Computed values

ordered Hf0.25Ti0.75O2 in P2, No. 3; GGA-PBEsol; direction-averaged hole mass mh (harmonic mean): 1.973 m0
Ti2ZrSnO8 (titanium zirconium tin oxide) in I-4, No. 82, -2.4% [001] uniaxial strain; GGA-PBEsol (remark: doubtful); direction-averaged hole mass mh (harmonic mean): 2.589 m0
GeSn3O8 in Pmmm; PW91 (remark: doubtful: the gap is so narrow that the bands may be inverted); direction-averaged hole mass mh (harmonic mean): 1.608 m0
ordered Ti0.75Zr0.25O2 in P-4m2, No. 115; LDA (remark: doubtful); direction-averaged hole mass mh (harmonic mean): 1.027 m0
ordered Sn0.75Si0.25O2 in Pmmm, No. 47; r2SCAN+rVV10; direction-averaged hole mass mh (harmonic mean): 1.885 m0
alpha-cristobalite-like carbon dioxide in P4_12_12, No. 92; GGA-PBEsol; direction-averaged hole mass mh (harmonic mean): 1.403 m0
MgCdS2 in R-3m; PBE+SOC (remark: doubtful); direction-averaged hole mass mh (harmonic mean): 0.976 m0
TaNb2AsO10 in Pm, No. 6, at 8 GPa; r²SCAN; direction-averaged hole mass mh (harmonic mean): 1.622 m0
Ti2Si3C5 in P3m1, at 2 GPa; GGA-PBE; direction-averaged hole mass mh (harmonic mean): 1.782 m0
ordered Na0.5Li0.5S in P6_3/mmc, No. 194, (0001) biaxial strain, ε∥ = +2.25%, ε⊥ = 0; LDA; direction-averaged hole mass mh (harmonic mean): 0.681 m0; strain energy: 4.870 meV atom⁻¹; average of the two in-plane principal stresses (tension taken as positive): 1.915 GPa
1T-HfSe2 in P-3m1, +1.5% biaxial strain in the (0001) plane; r2SCAN+rVV10; direction-averaged hole mass mh (harmonic mean): 0.563 m0; strain energy: 4.950 meV atom⁻¹; average of the two in-plane principal stresses (tension taken as positive): 2.112 GPa
Hf2ZrSnO8 in C2/m; GGA-PBEsol (remark: doubtful); direction-averaged hole mass mh (harmonic mean): 0.903 m0
Ge2SiN4 in Cc, No. 9, -2% [010] uniaxial strain; LDA (remark: doubtful); direction-averaged hole mass mh (harmonic mean): 1.333 m0
GaB2N2P in P3m1, No. 156, at 15 GPa; TASK; direction-averaged hole mass mh (harmonic mean): 0.316 m0
Li3TaO4 in Pmn21; r²SCAN (remark: doubtful); direction-averaged hole mass mh (harmonic mean): 3.638 m0
ScCu3In2O6 (scandium copper indium oxide) in C2/m, No. 12, +1.5% [010] uniaxial strain; GGA-PBEsol (remark: doubtful); direction-averaged hole mass mh (harmonic mean): 3.154 m0